Simulation summary

| crystal | space group | case | method | result |
|---|---|---|---|---|
| monoclinic In₃GaN₃As | Pm, No. 6 | -1.2% uniaxial strain along [100] | GFN1-xTB (tight binding) | E_strained − E_unstrained 0.738 meV atom⁻¹; uniaxial stress σ (positive in tension) -1.171 GPa |
| monoclinic Pt₃PdGeSi₃ | Pm, No. 6 | +1.6% biaxial strain in the (001) plane, other dimensions held | PET-MAD-S 1.6 (machine-learned potential) | E_strained − E_unstrained 8.159 meV atom⁻¹; mean biaxial stress (tension positive) 5.196 GPa |
| rhombohedral Al4C3 | R-3m | +2% uniaxial strain along [0001], other dimensions held | PBEsol | E_strained − E_unstrained 5.137 meV atom⁻¹; uniaxial stress σ (positive in tension) 6.988 GPa |
| Cu2CdSnO4 | C2/m | +2% biaxial strain in the (001) plane | PBE+D3(BJ) | E_strained − E_unstrained 7.206 meV atom⁻¹; mean biaxial stress (tension positive) 3.957 GPa |
| SrPbTi2O6 | P4/mmm | +2.25% biaxial strain in the (001) plane | PBE | E_strained − E_unstrained 11.39 meV atom⁻¹; mean biaxial stress (tension positive) 6.548 GPa |
| orthorhombic Ga₃AlP₄ | Amm2, No. 38 | +0.75% biaxial strain in the (001) plane | PET-OMat-S (machine-learned potential) | E_strained − E_unstrained 0.930 meV atom⁻¹; mean biaxial stress (tension positive) 0.943 GPa |
| hexagonal NbP (niobium phosphide) | P6̄m2, No. 187 | +1.5% biaxial strain in the (0001) plane, other dimensions held | PET-MAD-S 1.6 (machine-learned potential) | E_strained − E_unstrained 7.939 meV atom⁻¹; mean biaxial stress (tension positive) 5.166 GPa |
| tetragonal Ti₂Nb₂CN₃ | I4/mmm, No. 139 | +2.4% shear strain between [110] and [001] | PET-MAD-S 1.6 (machine-learned potential) | E_strained − E_unstrained 1.668 meV atom⁻¹; tangential stress 2.182 GPa |